Simulation summary

LiAsCO (Cmcm)
functional: r2SCAN+D3(BJ)
remark: without LO-TO splitting
highest-frequency Γ mode without LO–TO splitting: 1827 cm⁻¹

Sn2GeSi7 (Imm2)
functional: PET-OMAD-S (machine-learned potential)
remark: without LO-TO splitting
highest-frequency Γ mode without LO–TO splitting: 463 cm⁻¹

CrTa₃ (P4/mmm), biaxial ε∥ = -2%, (100) plane
functional: r2SCAN
remark: without LO-TO splitting
highest-frequency Γ mode without LO–TO splitting: 265 cm⁻¹

SnTi₃ (Pm3̄n)
functional: PET-OMat-S (machine-learned potential)
remark: without LO-TO splitting
highest-frequency Γ mode without LO–TO splitting: 297 cm⁻¹

Mg₄BaO₅ (C2/m)
functional: PET-OMAD-S (machine-learned potential)
remark: without LO-TO splitting
highest-frequency Γ mode without LO–TO splitting: 641 cm⁻¹

TlCs₄I₄Cl (I4), uniaxial strain ε = -1.6% along [100]
functional: PET-OMAD-S (machine-learned potential)
remark: without LO-TO splitting
highest-frequency Γ mode without LO–TO splitting: 111 cm⁻¹

AlPS₂Se₂ (P1)
functional: PET-OMAD-S (machine-learned potential)
remark: without LO-TO splitting
highest-frequency Γ mode without LO–TO splitting: 515 cm⁻¹

vanadium(III) oxychloride (VOCl) (C2/m)
functional: rVV10
remark: without LO-TO splitting
highest-frequency Γ mode without LO–TO splitting: 529 cm⁻¹

BNbO₄ (I4̄), at the lattice parameters of BVO₄
functional: HSE06
remark: without LO-TO splitting
highest-frequency Γ mode without LO–TO splitting: 1086 cm⁻¹

Cd₂PbSeTe₂ (Cm), uniaxial strain ε = -0.75% along [010]
functional: PBEsol
remark: without LO-TO splitting
highest-frequency Γ mode without LO–TO splitting: 181 cm⁻¹

Pb4GeSn3 (Cmm2), +1.2% uniaxial strain along [001]
functional: PET-MAD-S 1.6 (machine-learned potential)
remark: without LO-TO splitting
highest-frequency Γ mode without LO–TO splitting: 199 cm⁻¹

LiNbO3-type lithium tantalate, biaxial ε∥ = +1.6%, (101̄0) plane
functional: r2SCAN
remark: without LO-TO splitting
highest-frequency Γ mode without LO–TO splitting: 906 cm⁻¹

Ru₂MnV (P4/mmm)
functional: r2SCAN
remark: without LO-TO splitting
highest-frequency Γ mode without LO–TO splitting: 283 cm⁻¹

Sc2InAlN4 (Pm), +2% uniaxial strain along [010]
functional: r2SCAN
remark: without LO-TO splitting
highest-frequency Γ mode without LO–TO splitting: 672 cm⁻¹

Al₂GaIn₃As₆ (P3m1)
functional: PET-MAD-S 1.6+D3(BJ) (machine-learned potential)
remark: without LO-TO splitting
highest-frequency Γ mode without LO–TO splitting: 379 cm⁻¹

AlLi₂ (Cmcm), at the lattice parameters of Li₂Ga
functional: r2SCAN
remark: without LO-TO splitting
highest-frequency Γ mode without LO–TO splitting: 453 cm⁻¹